First-principles data

SrMo2O6 [Pnma]; r²SCAN; maximum atomic magnetic moment μ_max: 0.47 Bohr magnetons; magnetisation μ0M: 0.00 T; magnitude of the spin polarisation P at the Fermi energy: 0.00 %; min(E_non-FM) − EFM: -9 meV per magnetic atom